{"compound": "MnFePtNi", "space_group": "Pmmm", "method": "PBEsol", "magnetic moment [μB per atom]": 1.8}
{"compound": "LaBiCr₂O₆", "space_group": "R3", "system": "at 5 GPa", "method": "HSE06", "magnetic moment [μB per atom]": 0.0}
{"compound": "Fe₇Ge₄", "space_group": "P6̄m2", "system": "+0.5% biaxial strain in the (11-20) plane", "method": "PBE", "magnetic moment [μB per atom]": 1.2}
{"compound": "NaV₂TiF₁₁", "space_group": "C2/m", "method": "r2SCAN", "magnetic moment [μB per atom]": 0.0}